DFT results

NbW₄CN₄ (P3m1, No. 156), O replacing N (site 2 of 4), 1 in 16 | r2SCAN+D3(BJ)-ATM | near-Fermi-level density of states (DOS, window half-width ≈ 0.4 eV) 0.298 states/eV per atom
monoclinic indium vanadate (C2/m, No. 12), Ir replacing vanadium (site 1 of 2), 1 in 4 | hybrid DFT (HSE06) (remark: doubtful: the result may have an error that comes from the set-up or the analysis) | maximum site-projected spin moment 0.828 μB
Ga₄AlP₃As₂ (R3m, No. 160), (112̄0) slab, 7.8 Å film | DFT (r2SCAN) | ionization potential 5.5 eV
As8Se3 (R-3m) | DFT (r2SCAN) | near-Fermi-level density of states (DOS, window half-width ≈ 0.4 eV) 0.102 states/eV per atom
BaSrBi4O8 (Cm) | rev-vdW-DF2 | V/N 19 Å³ per atom
PbCd2ZnSe4 (Cm), (010) surface, 10.6 Å film | HSEsol | ionization potential 5.5 eV
InAlO₃ (R3, No. 146), neutral Al vacancy (site 1 of 2), 40-atom cell, from the pure elements | DFT (r2SCAN) | formation enthalpy 13.1 eV
Zr₂TiCo₆P₆ (Fmmm, No. 69) | DFT-PBEsol (remark: doubtful: it relaxed to a cell whose proportions differ from the given one's by over 8%) | near-Fermi-level density of states (DOS, window half-width ≈ 0.4 eV) 0.609 states/eV per atom | spin polarisation of the electronic states near the Fermi level 2.33 % | maximum site-projected spin moment 0.459 μB | E_mix (ref. ZrCo₂P₂ and TiCo₂P₂, both I4/mmm) 4.088 meV per atom